Simulation summary

Ge3SiO8 (P2/m, #10)
functional: GGA-PBEsol
a: 4.374 Å
length of lattice vector b: 2.844 Å
lattice parameter c: 8.771 Å
density: 5.691 g/cm3
average nearest-neighbor distance ⟨d_NN⟩: 1.846 Å
interaxial angle β in the conventional cell: 90.32 deg